Formula & Symmetry & Case & Method & Remark & Result \\
\hline
Ge3 Si1 Zr4 & Pmm2 & (111)-oriented surface & r2SCAN & - & non-dissociative N$_{2}$ adsorption energy with the r2SCAN functional -0.57 eV \\
Ac1 C2 Ni1 & Cc & (021)-oriented surface, without spin polarization & r2SCAN & - & surface energy σ 0.84 J/m² \\
As3 Ba1 Rh6 Si1 & P$\bar{6}$m2 & - & r2SCAN & - & formation energy -0.72 eV per atom \\
Ge6 Sb1 Sc3 Te12 & P$\bar{1}$ & - & r2SCAN+rVV10 & - & volumetric mass density 5.79 g/cm^3 \\
Ca2 N8 Si5 & P2$_{1}$ & - & HSE06 & - & volume per atom 11.7 Å3/atom \\
Ge3 Ni2 Rh1 & Cmmm & (021)-oriented surface, without spin polarization & r2SCAN & - & electron work function 4.89 eV \\
Co2 Ge1 Mn2 Ni2 Sn1 & P$\bar{4}$m2 & (112)-oriented surface & RPBE & relaxed again to a c axis 10% longer than its try's & C adsorption energy (RPBE) 1.99 eV; O adsorption energy (RPBE) -0.16 eV; RPBE adsorption energy difference E$_{ads}$(C) − E$_{ads}$(O) 2.15 eV \\
Cu3MgCdIn3Si4S16 & P-4 & - & HSE06 & - & computed E$_{gap}$ 2.72 eV \\
Gd4IrTe3 & I-43m & (100) surface & r2SCAN+rVV10 & - & surface energy σ 0.71 J/m² \\
Hg1 O3 V1 & P$\bar{1}$ & - & r2SCAN+rVV10 & - & formation energy -1.87 eV per atom \\
Hf2 N3 Nb1 O2 & Cmcm & - & HSE06 & - & computed E$_{gap}$ 2.58 eV \\
As2 Cs1 Na1 Si1 & Fddd & - & r2SCAN & - & formation energy -0.56 eV per atom \\